First-principles data

Compound & Space group & Functional & Remark & Maximum magnetic moment on an individual atom [μ_B] & Magnetisation μ0M [T] & Magnitude of the spin polarization at the Fermi level [%] & Energy change from FM to the most stable non-FM ordering [meV per magnetic atom] \\
\hline
Nd4Fe3O12 & #148 & r2SCAN+U & 4f moments left out; the magnetic order is undecided & 3.60 & 0.64 & 100 & 0.0 \\